* Ti2Po (space group P4/nmm): r2SCAN atomic volume 21.6 Å³ per atom
* AgZrO3 (space group Im-3): r2SCAN E_f -2.21 eV per atom
* CsMoO3F (space group P-421m): HSE06 computed electronic band gap 2.91 eV
* AgBi2Te4 (space group R-3m): r2SCAN+rVV10 atomic volume 34.1 Å³ per atom
* Mn2GeWO6 (space group P21/c): HSE06 atomic volume 10.3 Å³ per atom
* SrCaThTe4 (space group P2/m): HSE06 computed smallest direct gap 2.07 eV
* ZnSnWSe5 (space group P1): r2SCAN+rVV10 E_f -0.56 eV per atom
* ZrTa2O6 (space group P42/mnm): HSE06 computed smallest direct gap 0.89 eV, ρ 8.39 g/cm³, energy relative to competing phases 109 meV/atom
* Ni9Ge (space group P4/mmm), double counting: fixed, bands: pbesol, kelvin: 600: PBEsol+DMFT at 600 K with a fixed double counting, paramagnetic E_g (DMFT, paramagnetic) 0.0 eV, DMFT mass enhancement 2.01, DMFT electronic specific heat coefficient per formula unit 138.4 mJ/(mol K²), largest long-lived local moment of the paramagnet along a single axis from dynamical mean-field theory 0.31 Bohr magnetons, maximum root-mean-square z component of the instantaneous local moment in DMFT 1.05 Bohr magnetons
* Hf2VN4 (space group R3m): r2SCAN atomic volume 11.6 Å³ per atom
* layered LiVO2 (space group R-3m): r2SCAN+U E_f -2.48 eV per atom
* ScGaO3 (space group C2/m), NM calculation: r2SCAN E_f -2.97 eV per atom